Simulation summary

Crystal, Space group, System, Method, Remark, Result
CsRbO2, "Imm2, No. 44", -, DFT-r2SCAN, without LO-TO splitting, highest zone-center phonon 827 cm⁻¹
Ga2SiTe, "I-42d, No. 122", +2% axial strain in the [001] direction, DFT-PBEsol, doubtful, mean electronic relative permittivity 14.71; long-wavelength refractive index (mean over directions) 3.835
RuWCN, "Pmn21, No. 31", -, DFT-PBEsol, -, volume 10 Å³ per atom
Ta3AlB8, "P6/mmm, No. 191", -, DFT-PBEsol, -, elastic constant C33 404.7 GPa; elastic constant C44 114.7 GPa; Poisson's ratio (Hill average) 0.238; longitudinal speed of sound in a polycrystal 6.910 km/s; transverse speed of sound in a polycrystal 4.052 km/s; elastic Debye temperature 644.0 K
LaYSc2Sb2, Imma, -, DFT-HSE06, -, calculated band gap 0.0 eV
K2PCl5, I4mm, -, DFT-PBEsol, -, static dielectric constant 10
MgLi2SiTe4, "I-42m, No. 121", -2% axial strain in the [100] direction, r2SCAN+SOC, -, "energy relative to the unstrained cell 0.837 meV/atom; uniaxial stress, positive in tension -0.427 GPa"
SrNiSeO6, "P312, No. 149", at a pressure of 2 GPa, B3PW91, -, calculated smallest direct gap 3.364 eV